Calculated properties

Compound  Space group  Case  Theory  Result
InSnBi  Pnma  -  MACE-MPA-0 (machine-learned potential)  average volume per atom 30 Å³ per atom
CuAg7 intermetallic  Fm-3m  +2% biaxial strain parallel to (100), zero out-of-plane strain  EAM (force field)  strain energy 9.122 meV/atom; average in-plane stress (tensile positive) 4.211 GPa